At the LDA level, the (11-20) face of trigonal Cd1 Hg1 S1 Se1 (P3m1) (4.2 Å slab) shows a specific surface energy of 0.32 J m-2.
At the PBEsol level, a Sb dopant on a Ge site (next to 3 Ge and 1 Si) in orthorhombic Ge1 Si1 (Imm2) ((001) biaxial strain ε = -1% (a {10-10} plane of the underlying hexagonal structure), substituted fraction 1/16) (remark: doubtful: it includes the strain energy of another functional's geometry) shows a substitution energy of 0.80 eV.